| formula | symmetry | functional | result |
|---|---|---|---|
| RuBe₂Si | No. 225 | r²SCAN | net magnetic moment μ 0.00 Bohr magnetons per atom |
| PuCrH₉ | No. 187 | PET-OMat, harmonic (on a structure that the potential relaxed and DFT didn't) | lowest zone-center optical phonon frequency (MLIP, imaginary shown as negative) 145 1/cm; maximum phonon frequency at Γ from a machine-learned interatomic potential (no NAC) 1903 1/cm; phonon ω_min over cell-doubling q (ML potential, < 0 if imaginary) 61 1/cm; wavenumber of the largest imaginary mode from a machine-learned force field (written as negative, 0 if absent) 0 1/cm; highest phonon wavenumber calculated with a machine-learning force field 1944 1/cm; mean phonon frequency ⟨ω⟩ (MLIP) 979 1/cm |